* Ba2Ho(BO3)2Cl (space group P21/m), at 300 K: DFT (r2SCAN) 50% thermal conductivity accumulation frequency 44 cm^-1, 90% thermal conductivity accumulation frequency 164 cm^-1